crystal; space group; system; functional; remark; (+1/0) charge transition level above the VBM at -1.5% hydrostatic volume change [eV]; (+1/0) charge transition level above the VBM at +1.5% hydrostatic volume change [eV]; thermodynamic transition level ε(+1/0) relative to the valence band maximum under -2% biaxial strain in the (001) plane [eV]; thermodynamic transition level ε(+1/0) relative to the valence band maximum under +2% biaxial strain in the (001) plane [eV]; (+1/0) charge transition level above the VBM at -1% strain under uniaxial stress along [100], most favorable defect orientation [eV]; (+1/0) charge transition level above the VBM at +1% strain under uniaxial stress along [100], most favorable defect orientation [eV]
alpha-Al2O3; R-3c; La on Al's site next to interstitial O, in its lowest form at each charge; DFT-HSE06; "the supercell may bias an open shell's anisotropy; not checked against measurements"; 1.412; 1.429; 1.436; 1.201; 1.428; 1.367